DFT results

Q: What does LDA give for monoclinic HfZrCl₄Br₄ [P2, no. 3] (remark: doubtful: it includes the strain energy of another functional's geometry)?
A: The mixing enthalpy with respect to P2/c HfCl₂Br₂ and P2/c ZrCl₂Br₂ is -0.127 meV/atom.